DFT results

(100)-oriented BiLaO₂Te surface (space group I4mm), slab thickness = 4.0 Å by BEEF-vdW → electron affinity 3.1 eV
(100)-oriented PbSe₅Sr₄ surface (space group I4/m), slab thickness = 14.7 Å by r2SCAN+rVV10 → electron affinity 2.2 eV
(101)-oriented CuOSSc surface (space group P4/nmm), slab thickness = 9.9 Å by LDA → electron affinity 3.5 eV
(100)-oriented AgAsO₄Zn surface (space group I4̄), slab thickness = 7.5 Å by HSE06 → electron affinity 4.7 eV